SiH3SiH2 adsorbed on Si-terminated tetragonal MoSi2(112) precovered with 14.5 F per nm², 1.24 nm² cell by rev-vdW-DF2 (remark: the surface itself rearranges; the layer rearranges into a higher form than its reference, and a lower one may exist; an adsorbed state may be short-lived; the layer has a lower arrangement that the search missed; may include a further rebuilding of the surface) => net QTAIM charge on the adsorbate 0.38 e, adsorption-induced work function change -0.40 eV, highest-frequency harmonic mode of the adsorbate 2208 cm-1
Zr diffusion along the coincidence interface of Cu(111) with C-terminated 3C-SiC(-1-1-1), matched at 13:9 surface cells, rotated by 13.9°, SiC strained by -1.4% and -1.4% by DFT-r2SCAN (remark: this method missed its lab check; an idealized interface) => Em(Zr_Cu–V_Cu) along [-101] 1.55 eV, Em(Zr_Cu–V_Cu) along [1-21] 1.55 eV
a-In–Ga–Zn–O with cation ratio In:Ga:Zn = 4:1:1, In atom (neighbours O at 2.13, 2.16, 2.20, 2.25 and 2.28 Å; H at 1.78 Å; nearest metal In at 3.21 Å; 1.78 Å from the defect) at an O vacancy holding two H (charge 0; as two H on metals; the missing O was bonded to 3 In; nearest metals In at 2.1 Å, In at 2.2 Å, In at 2.2 Å, In at 3.0 Å and In at 3.4 Å) by DFT-r2SCAN (remark: not checked against measurements; a learned potential made the glass; with the core hole its sign may differ) => In 1s BE shift (initial state only) vs. mean In BE of the defect-free film 0.03 eV, change in the atom's initial-state In 1s binding energy on introducing the defect 0.08 eV
amorphous oxide of In and Ga in the atomic ratio 1:2, O atom (of a hydroxyl; neighbours Ga at 1.91 Å (which has 5 O), Ga at 2.07 Å (5 O), In at 2.31 Å (6 O); H at 1.003 Å; 1.0 Å from the defect) at interstitial H (charge +1; as a hydroxyl; nearest metals Ga at 2.3 Å, Ga at 2.5 Å, Ga at 2.6 Å, In at 2.8 Å and In at 2.9 Å), convolved with a 1 eV broadening function, energies calibrated on the observed peak of ZnO by r2SCAN with a full core hole (remark: not checked against measurements; a learned potential made the glass) => O K-edge σ_abs at peak 1 of 2 1.55 Mb, X-ray absorption cross-section σ at the 2nd of 2 O K-edge peaks 1.22 Mb
bare wurtzite ZnO(10-10), ordered monolayer of the phosphonic acid C11H25O3P (R-PO(OH)2 → RPO3H* + H*, R = undecyl, H* on a surface anion) by BEEF-vdW on rev-vdW-DF2 geometries (remark: not checked against measurements; a small difference, which magnifies errors; at one density or more, protons moved, so the layer isn't quite the equation's product) => reaction energy per additional molecule as coverage goes from 2.39 to 2.98 nm⁻² (negative if favourable) -3.0 eV
Cl substituting for Si at the coincidence interface of B20 CoSi(001) with two sheets of graphene, one solute atom per 0.77 nm², matched at 4:15 surface cells, rotated by 15°, graphene strained by 0.8% and -3% by r2SCAN+rVV10 (remark: not checked against measurements; an idealized interface, with no sites tried inside the graphene; r2SCAN probably overstates its magnetism; may not be fully relaxed; the host has moments that may be an artifact; the interface was relaxed in a higher electronic state; the solute relaxes over 1 Å off that site) => lowest segregation energy, referenced to a substitutional site in bulk CoSi (negative values favour segregation) -4.46 eV
TS2 for Si–N bond cleavage in SiF3-NHBH2 (SiBN cluster model) by aqueous HF2⁻, 3 further explicit waters, etchant at 1 mol/L, associative path; at this point: H transfer by B3LYP-D4/C-PCM => silicon–nitrogen separation along the bond to the leaving group 1.880 angstrom, unsigned wavenumber of the imaginary mode 590 cm-1
the reactant complex of the gas-phase ligand exchange Cu(dmap)2 + AlCl3 → Cu(dmap)Cl + Al(dmap)Cl2, doublet; dmap: 1-dimethylamino-2-propoxide by ωB97X-D3(BJ) => Cu–O distance (bond broken in the reaction) 2.02 angstrom, Mayer bond order (MBO) of the Cu–O bond cleaved during the reaction 0.83, Al–Cl distance (bond broken in the reaction) 2.17 angstrom, Mayer bond order (MBO) of the Al–Cl bond cleaved during the reaction 0.93, d(Cu–Cl) for the bond formed by the reaction 2.71 angstrom, copper-chlorine bond order from Mayer analysis for the bond that the reaction forms 0.23
reaction Ru(CO)5* → Ru(CO)4* + CO* on Al-terminated RuAl(100) whose surface already holds 6.2 CH3 per nm², 1.61 nm² surface supercell by harmonic transition-state theory on optB88-vdW//rev-vdW-DF2 (remark: the same calculation in rev-vdW-DF2 missed its lab check on clean surfaces' barriers; may be too fast, as any rise to the separated fragments isn't counted) => log10 k_fwd (s⁻¹) at 200 °C 1.7, log10 k_fwd (s⁻¹) at 300 °C 3.7, log10 k_fwd (s⁻¹) at 400 °C 5.0, base-10 logarithm of the reaction probability per incident gas molecule at 300 °C, if not blocked by the layer -9.8
low-density non-crystalline InGaZnO4 (mass density 5.53 g/cm³), O atom (neighbours In at 2.11 Å (which has 6 O), In at 2.16 Å (6 O), In at 2.17 Å (6 O), In at 2.21 Å (6 O)), pristine, quenched model 6, 1 eV broadening, energies calibrated against the measured ZnO peak by r2SCAN with a full core hole (remark: such values missed their lab check; a learned potential made the glass) => O K-edge onset energy (σ = 0.25 Mb) 532.08 eV, O K-edge XAS intensity-weighted average energy (IWAE, 528–548 eV) 538.28 eV, position of the 1st of 2 absorption peaks at the O K edge 533.6 eV, O K-edge absorption peak energy (2nd of 2 peaks) 538.6 eV
amorphous Ga-Zn oxide (Ga:Zn = 5:1), Zn atom (bonded to 4 O; 3.07 Å from the defect) at interstitial H (charge +1; as a hydroxyl; nearest metals Ga at 2.3 Å, Zn at 2.3 Å, Ga at 2.6 Å, Ga at 2.7 Å and Ga at 2.8 Å) by LAK on r2SCAN geometries (remark: such values missed their lab check; a learned potential made the glass; includes a lasting rearrangement of the glass) => QCC C_Q for Zn-67 20.8 MHz
initial complex formed between RhCl3 and CH3CH2OH in the gas phase before protolytic cleavage to Rh(CH3CH2O)Cl2 and HCl, singlet state by PW6B95-D3(BJ)//ωB97X-D3(BJ) (remark: not checked against measurements; a ground state's spin is unsure) => H(298 K) − ΣH(free reactants, 298 K) -105.0 kJ/mol
electron-induced dipolar dissociation of gaseous MgCl(NiPr2) into Cl⁻ and rearranged Mg(NiPr2)⁺ by B2GP-PLYP-D3(BJ)//ωB97X-D3(BJ) (remark: not checked against measurements) => reaction threshold energy from thermochemistry at 0 K 7.82 eV
aqueous Si-Br bond breaking on post-halogen-etch Si (SiH2(SiH3)-Br cluster) with HF as the attacking species, 3 added explicit waters, c(etchant) = 1 mol/L, along the associative path by r2SCAN-D4/SMD//B3LYP-D4 (remark: this method missed its lab check; no saddle was found, so a constrained structure stands in for it) => G_rel(TS2) at 25 °C (Si–Br bond rupture, isolated reactants = 0) 2.1 kJ/mol
a free-standing (100) film of 6 cation layers cut from rutile (P42/mnm) GeO2, 2×2 cell, with 3 HF taken up on each face per 51 Å² cell by r2SCAN+rVV10 (remark: not checked against measurements; sensitive to the arrangement of H) => ECN of cation layer 1 from the higher-vacuum-level face 5.6, ECN of cation layer 2 from the higher-vacuum-level face 6.0, ECN of cation layer 3 from the higher-vacuum-level face 6.0, ECN of cation layer 4 from the higher-vacuum-level face 6.0, ECN of cation layer 5 from the higher-vacuum-level face 6.0, ECN of cation layer 6 from the higher-vacuum-level face 5.6
amorphous Al2O3 with 7.2 OH groups/nm², O atom (in H2O; bonded to 2 H, and to Al of the surface; donating 2 H bonds to O) of reacted OH (turned into H2O (with H from the slab, on Al)), surface coverage 0.90 nm⁻² by PBEsol ΔSCF on r2SCAN+rVV10 geometries (remark: not checked against measurements; one small patch, and a learned potential made the glass; the surface is metastable, as it has a lower form; other products may be lower) => O 1s BE shift from O with 2 bonded H neighbors in H2O vapor -2.04 eV